{"formula": "IrCuAl4", "sg": "I422", "case": "(100) surface, 9.1 Å film", "xc": "vdW-DF-cx", "theoretical band gap [eV]": 0.00}
{"formula": "YRu2Si2(100) surface", "sg": "I4/mmm", "case": "6.2 Å film", "xc": "DFT (PBEsol)", "density of states within about 0.2 eV of the Fermi level [states/eV per atom]": 0.668}
{"formula": "Pd3Ni", "sg": "C2/c", "xc": "EAM (force field)", "volume [Å³/atom]": 14.0}
{"formula": "MoSSe", "sg": "P3m1", "case": "neutral Se vacancy (site 3 of 4), 36-atom cell, from the pure elements", "xc": "DFT-LDA", "remark": "doubtful: it includes the strain energy of another functional's geometry", "formation energy [eV]": 2.84}